Simulation summary

HSE06 on r2SCAN geometries gives an O atom (bonded to 2 In and 1 Ga at 1.84 to 2.32 Å) in amorphous In-Ga-Zn-O (In:Ga:Zn = 4:1:1) (defect-free, melt-quenched sample 4) (remark: such values missed their lab check; a learned potential made the glass; the sign means little, as η is near 1) an oxygen-17 quadrupolar coupling C_Q of 3.46 MHz.
ωB97M-V//ωB97X-D3(BJ) gives dissociative ionization of gas-phase NbO2Cl by electron impact to give NbO2⁺ + Cl + 2e⁻ (remark: not checked against measurements) a thermochemical threshold at 0 K of 12.54 eV.
ωB97X-D3(BJ) predicts that the gas-phase formation of Nb(CH3)2Cl3 and CH4 from Nb(CH3)3Cl2 and HCl by protonolysis has a Nb-Cl distance (new bond, first product) of 2.27 Å, a Mayer's bond order for the new niobium-chlorine bond in the first-listed product of 1.08, a Hirshfeld charge of Nb in the first product of 0.77 e, an interatomic distance R(H-C) of the newly created bond in the second product of 1.10 Å and a Mayer bond order between the newly bonded H and C atoms in the second product of 1.00.
r2SCAN ΔSCF on r2SCAN+rVV10 geometries gives a Cl atom (in Cl2H2MoO2; bonded to Mo; accepting 2 H bonds from O) of the adsorbed product of the step O-MoCl3(OH)* + H2O → O-MoCl2(OH)2* + HCl (earlier: MoCl5 binds at O-H and loses Cl as HCl, then H2O replaces the grafted group's Cl with OH, releasing HCl) on α-cristobalite SiO2(101) slab with single (Q3) silanols at a coverage of 4.9 nm⁻² (surface concentration Γ = 0.61 nm⁻²) (remark: not checked against measurements; the product may have lower forms) a Cl 2p3/2 core-electron binding energy shift (ΔCEBE) relative to Cl bound to H in an isolated HCl molecule of -2.79 eV, a Cl 2p3/2 BE shift, initial-state part (reference: Cl bonded to H in gas-phase HCl) of -0.49 eV and a final-state effect on the Cl 2p3/2 core-electron binding energy shift from Cl bonded to H in gaseous HCl of -2.30 eV.
r2SCAN+rVV10 predicts that an inhibitor layer of pentanenitrile (bound by BuCN → C5H8N* + ½ H2) on bare Cu(111) (1.48 nm² cell, 0.7 molecules per nm²) (remark: this layer may not form) has an A_vdW/A_surface, with A_vdW the area covered by the molecules' van der Waals spheres of 0.21, a diameter of the largest gap in the layer of 8.5 Å and a mean height of the topmost atoms of the molecules above the surface of 4.5 Å.
r2SCAN gives an extra Na atom in amorphous SiOₓ with x = 1.5 (charge +1, mean over cells' lowest sites) (remark: the glass is a bond-switching model) a total spin moment of the cell of 0 μB.
r2SCAN predicts that CoSi2 (Fm-3m) (fluorite-type structure, under a constant hydrostatic pressure of 4 GPa, in tension along [100], other stresses relaxed, stress and strain counted from the hydrostatic state) (remark: run without spin, though a magnetic state lies lower at the highest stress) has a transverse strain along [010] at 1% tensile strain of -0.4 %, a transverse strain along [010] at 2.5% tensile strain of -0.9 %, a transverse strain along [010] at 5% tensile strain of -1.8 %, a transverse strain along [010] at 7.5% tensile strain of -2.7 %, a transverse strain along [010] at 10% tensile strain of -3.5 % and a transverse strain along [010] at 12.5% tensile strain of -4.2 %.
rev-vdW-DF2 predicts that an ordered monolayer of the phosphonic acid C18H39O3P (R-PO(OH)2 → RPO3* + H2, R = octadecyl) on bare TiN(100) (3.74 molecules per nm², 1 per cell) (remark: this kind of calculation missed its lab check; such tilts were far too large) has a tilt angle of the tails relative to the surface normal of 48 deg.